First-principles data

Ag2SiTe3 (space group Cmc21, no. 36), (010)-oriented surface by r2SCAN meta-GGA → surface energy per unit area 0.2 J/m2
IrRh2S4 (space group C2/m, no. 12), (001)-oriented surface by r2SCAN+rVV10 → surface energy per unit area 1.3 J/m2
N6H24Tl3Mg8OsF27 (space group R-3, no. 148), (10-11)-oriented surface by r2SCAN meta-GGA (remark: may be polar) → surface energy per unit area 0.7 J/m2
Co2NaO4 (space group P21/m, no. 11), (12-2)-oriented surface by r2SCAN+U+rVV10 → surface energy per unit area 1.2 J/m2
Ba3AuI5 (space group P-6m2), (10-10) surface, another cut by r2SCAN+rVV10 → surface energy per unit area 0.3 J/m2
WRb2O4 (space group C2/m, no. 12), (001)-oriented surface by r2SCAN meta-GGA → surface energy per unit area 0.2 J/m2
Pd7Fe2 (space group C2/m, no. 12), (311)-oriented surface by r2SCAN meta-GGA → surface energy per unit area 1.6 J/m2
Al2Pt2Mg (space group P-3m1, no. 164), (10-10)-oriented surface by r2SCAN meta-GGA → surface energy per unit area 1.3 J/m2